First-principles data

With r²SCAN, we obtain for cesium cyanide [#59] (remark: doubtful) a direction-averaged hole mass m$_h$ (harmonic mean) of 2.378 m_0. Calculations on Hf$_2$Ti$_2$C$_3$ [#139] with SevenNet-0 (machine-learned potential) yield a formation energy from the elements of -0.77 eV per atom.